r2SCAN predicts that an O atom (bonded to 1 In, 1 Ga and 1 Zn; 3.63 Å from the defect) at interstitial H (charge -1; as a hydroxyl; nearest metals Ga at 2.5 Å, Zn at 2.5 Å, In at 2.7 Å, Zn at 3.0 Å and In at 3.1 Å) in amorphous InGaZnO4 with a low mass density of 5.24 g cm⁻³ (remark: not checked against measurements; a learned potential made the glass; it may ionize in a larger cell; metals trap two of the electrons, and in HSE06 such forms are almost never as stable as charge +1; includes a lasting rearrangement of the glass; without the cell's charged background, about 0.2 eV higher per unit of positive charge; with the core hole its sign may differ) has a ΔE_B(O 1s, initial state) with respect to the pristine-film O average of -0.13 eV and an O 1s binding energy shift in the initial-state approximation, relative to the same atom without the defect of 0.04 eV. r2SCAN gives an O atom (bonded to 2 In and 1 Ga; 2.77 Å from the defect) at an O vacancy holding one H (charge +1; as H on metal; the missing O was bonded to 2 In, 1 Ga and 1 Zn; nearest metals Ga at 1.7 Å, In at 2.1 Å, In at 2.6 Å, Zn at 2.6 Å and Ga at 3.7 Å) in amorphous oxide with a metal composition of In:Ga:Zn = 1:3:2 (remark: not checked against measurements; a learned potential made the glass; without the cell's charged background, about 0.2 eV higher per unit of positive charge; with the core hole its sign may differ) a ΔE_B(O 1s, initial state) with respect to the pristine-film O average of 0.10 eV and an O 1s binding energy shift in the initial-state approximation, relative to the same atom without the defect of 0.06 eV.